Computed values

Formula & Space group & Functional & Bulk modulus K [GPa] \\
\hline
MgGa4GeP6 & C222 & r2SCAN & 82 \\
NaLiSc2Hf4S12 & Cm, no. 8 & r2SCAN & 31 \\
HfSnB & P-3m1 & r2SCAN & 125 \\
orthorhombic barium digermanide & - & PBEsol & 33 \\
Cu4As7TeO24 & C2, no. 5 & r2SCAN & 142 \\
lanthanum bismuth gallium oxide (La3Bi2Ga3O12) & P1, no. 1 & r2SCAN & 80 \\
GdAg16Al7B8O32 & I-4, no. 82 & r2SCAN & 149 \\
LiLaO(O2) & P2_1/c, no. 14 & r2SCAN & 80 \\